Computed values

Calculations on Ta on Hf's site next to Zr on Hf's site in HfO2 (Pca21) with r²SCAN (remark: some electrons of Ta_Hf–Zr_Hf(-4) may be the host's own; some electrons of Ta_Hf(-4) may be the host's own) yield a complex binding energy (positive means attraction) for Ta_Hf⁻⁴ + Zr_Hf⁰ → (Ta_Hf–Zr_Hf)⁻⁴ of 0.22 eV.